Simulation summary

Hf₆FeSe₂ (No. 189) by r2SCAN → Fe-site μ_spin magnitude (incl. SOC) 0.86 Bohr magnetons